Calculated properties

CoPdPt (P-3m1, no. 164) by DFT (r2SCAN) => D_calc 14.26 g/cc, ΔE vs. competing phases 59 meV per atom, cohesive energy (E_coh) 4.88 eV atom⁻¹, DOS at EF 0.85 per eV per atom
CuGeSbI3 (P-3m1) by DFT (r2SCAN) => D_calc 5.14 g/cc, ΔE vs. competing phases 46 meV per atom, cohesive energy (E_coh) 2.56 eV atom⁻¹
ScHfB3 (Cmcm, no. 63) by DFT (r2SCAN) => D_calc 7.59 g/cc, cohesive energy (E_coh) 6.64 eV atom⁻¹, DOS at EF 0.324 per eV per atom
Ti5Ga2 (Imma) by DFT (PBEsol) => D_calc 5.71 g/cc, ΔE vs. competing phases 27 meV per atom, DOS at EF 1.16 per eV per atom
K3Cu(CN)4 (potassium tetracyanidocuprate(I)) (R3c, no. 161) by r2SCAN+rVV10 => D_calc 2.15 g/cc, ΔE vs. competing phases 63 meV per atom, cohesive energy (E_coh) 5.08 eV atom⁻¹ [experiment: density 2.03 g/cm³]
Zr2Ta4Ni6Al (R-3m) by DFT (r2SCAN) => D_calc 11.41 g/cc, ΔE vs. competing phases 44 meV per atom, cohesive energy (E_coh) 6.12 eV atom⁻¹, DOS at EF 0.82 per eV per atom
Ti2NS2 (P-3m1, no. 164) by DFT (r2SCAN) => D_calc 3.79 g/cc, ΔE vs. competing phases 81 meV per atom, cohesive energy (E_coh) 5.60 eV atom⁻¹, DOS at EF 0.28 per eV per atom
La2Sc2O5 (Imma) by DFT (r2SCAN) => D_calc 5.68 g/cc, ΔE vs. competing phases 88 meV per atom, cohesive energy (E_coh) 6.81 eV atom⁻¹, DOS at EF 0.04 per eV per atom
Ir8B8I (C2/m, no. 12) by DFT (r2SCAN) => D_calc 10.79 g/cc, ΔE vs. competing phases 62 meV per atom, cohesive energy (E_coh) 6.53 eV atom⁻¹, DOS at EF 0.11 per eV per atom
Sc2Zr2Tl2C3 (R-3m, no. 166) by DFT (r2SCAN) => D_calc 7.67 g/cc, cohesive energy (E_coh) 5.87 eV atom⁻¹, DOS at EF 0.381 per eV per atom
Ca3Sn2O7 (Cmc21) by DFT (r2SCAN) => D_calc 4.99 g/cc, ΔE vs. competing phases 25 meV per atom, cohesive energy (E_coh) 5.33 eV atom⁻¹
beta-trilithium vanadate by DFT (PBEsol) => D_calc 2.69 g/cc, ΔE vs. competing phases -140 meV per atom
Sc7ZrV7O29(CO3) (Cm, no. 8) by hybrid DFT (HSE06) => D_calc 3.85 g/cc, ΔE vs. competing phases 23 meV per atom
olivine-type beryllium aluminium oxide by DFT (r2SCAN) => D_calc 3.71 g/cc, ΔE vs. competing phases -16 meV per atom, cohesive energy (E_coh) 6.42 eV atom⁻¹ [experiment: density 3.7 g/cm³]
W3MoNi4Pd4 (Pmmm, no. 47) by DFT (r2SCAN) => D_calc 13.39 g/cc, cohesive energy (E_coh) 5.39 eV atom⁻¹, DOS at EF 0.604 per eV per atom
AlGeSe4 (I-42m, no. 121) by r2SCAN+rVV10 => D_calc 4.41 g/cc, ΔE vs. competing phases 90 meV per atom, cohesive energy (E_coh) 3.58 eV atom⁻¹, DOS at EF 0.51 per eV per atom
ScHfOs2 (Fm-3m) by DFT (PBEsol) => D_calc 15.32 g/cc, ΔE vs. competing phases 8 meV per atom, DOS at EF 0.63 per eV per atom
Sn3VMo3SbO16 (P2_1/m, no. 11) by DFT (r2SCAN) => D_calc 4.31 g/cc, cohesive energy (E_coh) 5.24 eV atom⁻¹
Mg7CdWO4(SO4)7 (Cm, no. 8) by r2SCAN0 => D_calc 3.65 g/cc, ΔE vs. competing phases 21 meV per atom
KIr4Si3 (P4/mmm, no. 123) by DFT (r2SCAN) => D_calc 10.31 g/cc, ΔE vs. competing phases 95 meV per atom, cohesive energy (E_coh) 5.93 eV atom⁻¹, DOS at EF 0.24 per eV per atom
Ni9SiTe2 (P4mm, no. 99) by DFT (r2SCAN) => D_calc 7.89 g/cc, ΔE vs. competing phases 37 meV per atom, cohesive energy (E_coh) 4.43 eV atom⁻¹, DOS at EF 0.77 per eV per atom
PrAcAl2O6 (Fm-3m) by DFT (r2SCAN) => D_calc 7.74 g/cc, ΔE vs. competing phases 15 meV per atom
ScIr3Sn2 (P6/mmm, no. 191) by DFT (r2SCAN) => D_calc 12.12 g/cc, ΔE vs. competing phases 155 meV per atom, cohesive energy (E_coh) 5.76 eV atom⁻¹, DOS at EF 0.35 per eV per atom
Mo2N (dimolybdenum nitride) (Cmcm, no. 63) by DFT (r2SCAN) => D_calc 9.50 g/cc, cohesive energy (E_coh) 5.70 eV atom⁻¹, DOS at EF 0.584 per eV per atom [experiment: Mo2N (cubic, Fm-3m): density 9.46 g/cm³ (298 K)]